DFT results

DFT (PBEsol) gives BeCdSe2 (space group Pna21, No. 33) a calculated E_gap of 1.84 eV.
HSE06 hybrid DFT gives LaAg3Zn2 (space group P63/mmc) a calculated E_gap of 0.00 eV.